First-principles data

Task: estimate the r2SCAN on HSE06 geometries result for Cl on Si's site in diamond cubic Si (space group Fd-3m) (charge +2, spin 1/2, about C2v symmetry, nucleus: Si with 4 Si at 2.35 to 2.36 Å, 5.68 Å from the atom with the most spin, mean of 2 alike) (remark: the isotropic part lacks core polarization).
Answer: Si-29 contact hyperfine constant -12.0 MHz and b(²⁹Si) (A∥ = a + 2b) -0.61 MHz

Task: estimate the DD-PBE0 on HSE06 geometries result for P_{Si}–C_{N} in β-Si₃N₄ (charge -1, spin 1/2, on the N site with 3 Si at a mean 1.74 Å, about Cs symmetry, nucleus: Si with 4 N at 1.71 to 1.74 Å, 5.87 Å from the atom with the most spin, mean of 2 alike) (remark: this charge is never the stable one; the isotropic part lacks core polarization).
Answer: Si-29 contact hyperfine constant -15.7 MHz and b(²⁹Si) (A∥ = a + 2b) -0.85 MHz

Q: What does HSE06 give for Hᵢ–O_{C} in 4H-SiC (4H polytype, charge 0, spin 1/2, on the quasi-cubic site of C, about C1 symmetry, nucleus: Si with 4 C at 1.88 to 1.89 Å, 3.05 Å from the atom with the most spin) (remark: this charge is never the stable one; rough, as it's sensitive to the k-mesh; the isotropic part lacks core polarization)?
A: The Si-29 contact hyperfine constant is -31.0 MHz and the b(²⁹Si) (A∥ = a + 2b) is -0.69 MHz.

Q: What does HSE06 give for P on Si's site next to a vacancy of O in α-quartz SiO2 (space group P3221) (charge 0, spin 1/2, about C1 symmetry, nucleus: Si with 3 O at 1.64 Å, with the most spin) (remark: the isotropic part lacks core polarization)?
A: The Si-29 contact hyperfine constant is -981 MHz and the b(²⁹Si) (A∥ = a + 2b) is -40.3 MHz.